With LDA, we obtain for WCrGe2Si2 (Amm2) a computed electronic band gap of 0.0 eV.
Calculations on trigonal Sn2SiGe3 (P3m1) ((0001) plane strained biaxially by +1.5%, remaining dimensions unchanged) with r²SCAN yield an average nearest-neighbor distance ⟨d_NN⟩ of 2.562 Å, a shortest Sn–X distance (X in the first shell) of 2.607 Å and a longest Sn bond length in the first coordination shell of 2.685 Å.